* gas-phase dissociative electron attachment e⁻ + GeMe3(Me-amd) → GeMe3⁻ + Me-amd, Me-amd: N,N'-dimethylacetamidinato: r2SCAN-D4//ωB97X-D3(BJ) (remark: not checked against measurements) thermochemical onset at 0 K 1.97 eV
* gas-phase ion-pair formation e⁻ + SeMe(vinyl) → Se(vinyl)⁻ + CH3⁺ + e⁻: PBE0-D3(BJ)//ωB97X-D3(BJ) (remark: not checked against measurements) thermochemical onset at 0 K 10.56 eV